| Crystal | Symmetry | System | Functional | Remark | Result |
|---|---|---|---|---|---|
| titanium disilicide (TiSi2) | Fddd, No. 70 | S interstitial migration, S on Si site at equilibrium with that atom displaced, a ≤ b ≤ c setting, along the slowest direction [100] | PBEsol + harmonic transition-state theory on rescaled r2SCAN geometries and vibrations | not checked against measurements; the lowest interstitial has a host atom off its site, which may take a high barrier to reach; most of the impurity would be trapped at vacancies, so a measured diffusivity would be lower | log₁₀[D(400 °C)/(m² s⁻¹)] -14.8; log₁₀[D(800 °C)/(m² s⁻¹)] -12.1; log₁₀ of the diffusivity prefactor in m²/s at 400 °C -7.4 |
| gallium zinc oxide (amorphous, 2 Ga per 1 Zn) | - | O atom (neighbours Ga at 1.87 Å (which has 4 O), Ga at 1.94 Å (4 O), Zn at 2.06 Å (3 O), Zn at 2.07 Å (5 O); 3.0 Å from the defect) at an O vacancy (charge 0; the missing O was bonded to 2 Ga and 1 Zn; nearest metals Zn at 1.3 Å, Ga at 1.6 Å, Ga at 2.8 Å, Ga at 3.2 Å and Ga at 3.5 Å) | HSE06 on r2SCAN geometries | such values missed their lab check; a learned potential made the glass; includes a lasting rearrangement of the glass | ¹⁷O quadrupole coupling C_Q (eQV_zz/h) -3.12 MHz; electric-field-gradient (EFG) asymmetry η 0.35 |